Calculated properties

RS-DDH predicts that the calcium lanthanum silver fluoride Ca2LaAgF8 [I4/mmm] has a computed direct gap E_g,dir of 7.991 eV.

optPBE-vdW gives GaITe [P-1] a volume of 37.6 Å^3/atom.